Simulation summary

Q: What does r²SCAN give for Mg on Si's site next to Sn on Si's site in alpha-quartz SiO2 (space group P3221) (net spin 0 μB at charge 0 and 1 μB at charge -1) (remark: it has rearranged away from the named sites; a lower electronic state was found; one vibration describes it poorly; such values missed their lab check)?
A: The Huang Rhys factor (charge 0, from the geometry of charge -1) is 74, the effective phonon energy (charge 0, along the 0/-1 configuration coordinate) is 26 meV, the Huang Rhys factor (charge -1, from the geometry of charge 0) is 180, the effective phonon energy (charge -1, along the 0/-1 configuration coordinate) is 19 meV and the emission width at 0 K (electron capture at charge 0) is 0.56 eV.

Q: What does HISS give for an interstitial nitrogen atom in baddeleyite-type HfO$_2$ (net magnetization 0 μB (q = -1), 1 μB (q = -2)) (remark: a lower electronic state was found; one charge is never the lowest (negative U); one vibration describes it poorly; such values missed their lab check)?
A: The Huang Rhys factor (charge -1, from the geometry of charge -2) is 96, the effective phonon energy (charge -1, along the -1/-2 configuration coordinate) is 33 meV and the effective phonon energy (charge -2, along the -1/-2 configuration coordinate) is 32 meV.

Q: What does r²SCAN give for a defect pair of an interstitial hydrogen atom and boron on the silicon site in β-N$_4$Si$_3$ (spin-polarized, total moment 0 μB at charge state 0 and 1 μB at charge state -1, not the lowest-energy structure but a metastable one at charge state -1) (remark: it has rearranged away from the named sites; one charge is never the lowest (negative U); one vibration describes it poorly; from an extrapolated curve; such values missed their lab check)?
A: The Huang Rhys factor (charge -1, from the geometry of charge 0) is 9.8.